Compound & Symmetry & Case & Theory & Remark & Result & measured \\
\hline
CuBiS2 & Pnma & +2.4% biaxial strain in the (001) plane & DFT (PBE) & - & hole mass (harmonic mean over directions) 2.189 m_e; energy relative to the unstrained cell 4.134 meV/atom & - \\
ordered Ge0.4Sn0.6O2 & Cmmm & - & DFT (PBE) & - & hole mass (harmonic mean over directions) 1.550 m_e; shear modulus (Hill average) 94.65 GPa; Young's modulus (Hill average) 242.2 GPa & - \\
cubic diamond (C) & - & -3% biaxial strain in the (001) plane & r2SCAN meta-GGA & - & hole mass (harmonic mean over directions) 0.303 m_e & unstrained C (diamond, Fd-3m): hole mass = 0.75 m_e (Hall effective mass) \\
YAlO3 & R32 & +2.4% uniaxial strain along [1-100] & r2SCAN meta-GGA & doubtful & hole mass (harmonic mean over directions) 1.707 m_e & - \\
Cs3SbAsI9 & P3m1 & - & PBE+D3(BJ) & doubtful & hole mass (harmonic mean over directions) 1.128 m_e & - \\
TiSiO4 & Cmmm & - & WC & - & hole mass (harmonic mean over directions) 1.837 m_e & - \\
vacancy-ordered double perovskite Cs2SnCl6 & - & +1.6% uniaxial strain along [001] & r2SCAN+D3(BJ) & doubtful & hole mass (harmonic mean over directions) 1.692 m_e & - \\
GeSiO4 & P321 & -2% biaxial strain in the (0001) plane & r2SCAN meta-GGA & - & hole mass (harmonic mean over directions) 2.141 m_e; energy relative to the unstrained cell 3.681 meV/atom; mean in-plane stress, positive in tension -1.455 GPa & - \\
K2TaSbO6 & P4/mmm & - & r2SCAN meta-GGA & doubtful & hole mass (harmonic mean over directions) 1.224 m_e & - \\
CePbGa2O6 & R32 & -2.25% uniaxial strain along [0001], other dimensions held & DFT (PBE) & doubtful: the differences between the cells may be largely numerical noise or rounding & hole mass (harmonic mean over directions) 1.884 m_e & - \\
bronze-phase TiO2 & - & +2.4% biaxial strain in the (001) plane & DFT (PBEsol) & doubtful & hole mass (harmonic mean over directions) 4.123 m_e & unstrained TiO2 (anatase, I41/amd): hole mass = 0.8 m_e \\
monoclinic LiBO2 & - & -1.5% biaxial strain in the (001) plane, other dimensions held & DFT (PBEsol) & doubtful & hole mass (harmonic mean over directions) 2.061 m_e & - \\
CdSnO2 & P4mm & - & rev-vdW-DF2 & - & hole mass (harmonic mean over directions) 0.725 m_e & - \\
YScAlN3 & Imm2 & +2.4% uniaxial strain along [001] & r2SCAN meta-GGA & - & hole mass (harmonic mean over directions) 0.406 m_e; energy relative to the unstrained cell 7.330 meV/atom; uniaxial stress, positive in tension 8.429 GPa & - \\
NaLiNb2O6 & R32 & - & DFT (PBE) & - & hole mass (harmonic mean over directions) 2.460 m_e & - \\
LiF & Fm-3m & +1.6% uniaxial strain along [001] & r2SCAN+D4 & - & hole mass (harmonic mean over directions) 2.450 m_e; energy relative to the unstrained cell 0.620 meV/atom; uniaxial stress, positive in tension 2.122 GPa & - \\
K3TaNb2O9 & Cm & +3% biaxial strain in the (001) plane, other dimensions held & DFT (PBE) & doubtful & hole mass (harmonic mean over directions) 1.689 m_e & - \\
ordered Ca0.5Ba0.5TiO3 & P4mm & - & DFT (PBEsol) & doubtful & hole mass (harmonic mean over directions) 1.380 m_e & - \\
AlGe2TaO6 & Fm-3m & - & mBJ & - & hole mass (harmonic mean over directions) 0.513 m_e & - \\
α-quartz SiO2 & - & +3.6% biaxial strain in the (0001) plane, other dimensions held & DFT (PBEsol) & doubtful & hole mass (harmonic mean over directions) 2.847 m_e & - \\
ordered Mg0.2Zn0.8O & R3m & -1.5% biaxial strain in the (0001) plane & DFT (PBEsol) & - & hole mass (harmonic mean over directions) 0.606 m_e; energy relative to the unstrained cell 3.812 meV/atom; mean in-plane stress, positive in tension -3.381 GPa & - \\
ordered Sn0.5Si0.5C & P3m1 & - & r2SCAN meta-GGA & - & hole mass (harmonic mean over directions) 0.474 m_e & - \\
CsInO2 & P63/mmc & at 4 GPa & DFT (PBEsol) & - & hole mass (harmonic mean over directions) 0.863 m_e & - \\
LaScO3 & P21/m & on the lattice of LaYO3 & mBJ & - & hole mass (harmonic mean over directions) 2.401 m_e & - \\
ScPb2BiO6 & Fm-3m & on the lattice of ScPb2TaO6 & r2SCAN meta-GGA & doubtful & hole mass (harmonic mean over directions) 0.882 m_e & - \\
ordered GaSe0.75S0.25 & P3m1 & +1.2% shear strain between [11-20] and [0001] & DFT-LDA & - & hole mass (harmonic mean over directions) 0.264 m_e & - \\
ordered Zr0.75Ti0.25S2 & - & two-dimensional crystal & r2SCAN meta-GGA & - & hole mass (harmonic mean over directions) 0.254 m_e & - \\
ordered CsSn0.5Ge0.5I3 & P4/m & - & r2SCAN meta-GGA & doubtful: the gap is so narrow that the bands may be inverted & hole mass (harmonic mean over directions) 0.048 m_e & - \\
Na3NbO8 & I-42m & +2% biaxial strain in the (001) plane, other dimensions held & DFT (PBE) & doubtful & hole mass (harmonic mean over directions) 6.286 m_e & - \\
β-Li3PO4 & Pmn21 & +2.4% uniaxial strain along [001] & DFT (PBE) & - & hole mass (harmonic mean over directions) 3.494 m_e; energy relative to the unstrained cell 1.856 meV/atom; uniaxial stress, positive in tension 2.871 GPa & - \\
InPO4 & P3121 & +1.5% shear strain between [1-100] and [11-20] & r2SCAN+rVV10 & doubtful: the result may have an error that comes from the set-up or the analysis & hole mass (harmonic mean over directions) 6.012 m_e & - \\
HfNbNO3 & P21 & -0.5% biaxial strain in the (001) plane & r2SCAN meta-GGA & - & hole mass (harmonic mean over directions) 1.531 m_e; energy relative to the unstrained cell 0.912 meV/atom; mean in-plane stress, positive in tension -2.345 GPa & - \\